{"compound": "gallium nitride GaN", "system": "pair made of a Mg substitutional on Ga and a N-site vacancy, charge +1, spin 1/2, about Cs symmetry, nucleus: Ga with 3 N at 1.89 Å, 3.55 Å from the atom with the most spin", "method": "HSE06", "remark": "this charge is never the stable one; the isotropic part lacks core polarization", "⁶⁹Ga A-tensor eigenvalue of least magnitude [MHz]": -28.6, "middle principal value of A(⁶⁹Ga) by magnitude [MHz]": -28.7, "⁶⁹Ga principal hyperfine coupling constant (largest in magnitude) [MHz]": 39.8}